With r2SCAN + dilute-defect thermodynamics, we obtain for Si vacancy in W5Si3 (space group I4/mcm) (the 4a Si site) (remark: not checked against measurements) a low-temperature effective formation energy at exact stoichiometry of 0.78 eV.
Calculations on Zr vacancy in ZrSi2 (space group Cmcm) with PBEsol + dilute-defect thermodynamics (remark: not checked against measurements) yield a low-temperature effective formation energy at exact stoichiometry of 1.22 eV.
With RPBE + dilute-defect thermodynamics, we obtain for a Lu interstitial in lutetium monosilicide (space group Cmcm, orthorhombic) (remark: not checked against measurements) a low-temperature effective formation energy at exact stoichiometry of 6.75 eV.
Calculations on Si vacancy in LaSi2 (space group I41/amd) with r2SCAN + dilute-defect thermodynamics (remark: not checked against measurements) yield a low-temperature effective formation energy at exact stoichiometry of 0.78 eV.